Computed values

r2SCAN predicts that monoclinic ZnBeSe2 (zinc beryllium selenide) (Cm, no. 8) has a static permittivity of 8.5.